{"formula": "gaseous Fe(CO)4(PMe3)", "case": "name: tetracarbonyl(trimethylphosphine)iron", "xc": "B2GP-PLYP-D3(BJ)//ωB97X-D3(BJ)", "remark": "not checked against measurements; the double hybrid and the other functionals disagree", "vertical ionization energy [eV]": 8.87, "adiabatic ionization energy [eV]": 8.49}
{"formula": "fluorinated wurtzite ZnO(10-10) with 11.9 F/nm²", "case": "ligand transfer F* + SiF2Cl2 → Cl* + SiF3Cl, which hands Cl to a top Zn atom (originally bonded to 4 F and 1 O), 1.34 nm² cell", "xc": "r2SCAN+rVV10", "remark": "the surface is metastable, as it has a lower form", "length of the new Cl-Zn bond in the product [Å]": 2.29}
{"formula": "Si substituting for Cu at the coincidence interface of Al-terminated θ-CuAl2(001) with N-terminated WC-type TaN(0001)", "case": "one solute atom per 1.08 nm², matched at 3:15 surface cells, rotated by 15°, TaN strained by 0.1% and -3.7%", "xc": "PBEsol", "remark": "not checked against measurements; an idealized interface, with no sites tried inside the TaN", "segregation energy from a substitutional site in bulk CuAl2 (negative if bound) (most stable site) [eV]": -0.55}
{"formula": "tetragonal HfSiO4", "sg": "I4_1/amd", "case": "pair made of a B-on-Si substitution and an Y-on-Hf substitution, in its lowest form at each charge", "xc": "DD-r2SCAN", "remark": "not checked against measurements", "relaxation volume (charge 0) [Å³]": 5.3, "slope of the formation energy with tensile biaxial strain in the (001) plane (charge 0) [meV/%]": -84, "slope of the formation energy with tensile strain under uniaxial stress along [100] (charge 0, minimum over orientations) [meV/%]": -69, "slope of the formation energy with tensile strain under uniaxial stress along [100] (charge 0, maximum over orientations) [meV/%]": -10}
{"formula": "cubic GaP", "case": "pair made of a S-on-P substitution and a H interstitial, charge 0, atom: P with 4 Ga at 2.33 to 2.37 Å, 2.8 Å from the defect", "xc": "PBEsol ΔSCF on r2SCAN geometries", "remark": "such values missed their lab check, which had only other elements; one k-point can split like atoms by about 0.3 eV", "core-level P 2p binding-energy shift (relative to the perfect crystal) [eV]": -0.13}
{"formula": "α-Al2O3", "sg": "R-3c", "case": "Tc-on-Al substitution, net spin 2 μB at charge +2 and 3 μB at charge +1", "xc": "HISS", "remark": "this method missed its lab check", "transition level above valence band (+2/+1) [eV]": 1.28, "transition level below conduction band (+2/+1) [eV]": 8.16}
{"formula": "the gas-phase protolysis Ti(N(CH3)2)3Cp + HCOOH → Ti(N(CH3)2)3(HCOO) + CpH", "xc": "ωB97X-D3(BJ)", "reaction entropy at 298 K and 1 bar [J/(mol K)]": 19.9, "zero-point contribution to the reaction enthalpy [kJ/mol]": -5.4}
{"formula": "monoclinic InGaZnO4", "sg": "P2/m", "case": "pair made of a Li-on-Zn substitution and a Li-on-Zn substitution, Ga and Zn ordered in rows, charge -1, spin 1/2, about Cs symmetry, nucleus: Ga with 4 O at 1.84 to 1.86 Å, 2.64 Å from the atom with the most spin", "xc": "HSE06", "remark": "the isotropic part lacks core polarization", "isotropic ⁶⁹Ga hyperfine coupling a [MHz]": -37.3, "axial ⁶⁹Ga hyperfine coupling b (A∥ = a + 2b) [MHz]": -0.28}
{"formula": "trigonal Ta2C", "sg": "P-3m1", "case": "N trapped at a vacancy of C, N next to 6 Ta, including the vacancy's formation, N taken from NH3 with release of H2, removed C referred to the pure element", "xc": "PBEsol on rescaled r2SCAN geometries", "remark": "not checked against measurements", "solution energy (without zero-point energy) [eV]": 0.08, "solution energy (with zero-point energy from r2SCAN) [eV]": -0.33}
{"formula": "monoclinic HfO2", "sg": "P21/c", "case": "Ta on Hf's site next to interstitial N, charge -3, spin 1/2, about C1 symmetry, nucleus: Hf with 7 O at 2.04 to 2.24 Å, 3.48 Å from the atom with the most spin", "xc": "HSE06", "net spin on the atom (in its Voronoi cell) [electrons]": 0.006, "net d spin on the atom (in its PAW sphere) [electrons]": 0.005}
{"formula": "ZB GaAs", "case": "pair made of a Se-on-As substitution and the As vacancy, net spin 1 μB at charge +1 and 0 μB at charge 0", "xc": "HISS + one-dimensional multiphonon theory with HSE06 coupling", "remark": "one charge is never the lowest (negative U); one vibration describes it poorly; from an extrapolated curve; such values missed their lab check badly, and real capture can be far faster", "direct multiphonon capture cross-section at 300 K (hole capture at charge 0) [cm²]": 7e-15}
{"formula": "adsorbate-free Cu(111)", "case": "surface Cu atom (bonded to 9 Cu, and to C of the adsorbate; 0.1 Å above the adsorbate-free surface's top heavy atom; one of 2 alike) beside intact adsorbed CF2, coverage 1.14 per nm²", "xc": "r2SCAN+rVV10", "shortest bond length Cu-Cu [Å]": 2.50, "longest bond length Cu-Cu [Å]": 2.58, "bond length Cu-C (to the adsorbate) [Å]": 1.99}